Calculated properties

[DFT-r2SCAN] Ni₈Zn₃Ga₃Sn₁₀ in R3m, No. 160: formation energy = -0.17 eV per atom
[DFT-HSE06] MgZn₃Al₄B₄O₁₆ in Pm, No. 6: calculated band gap = 6.63 eV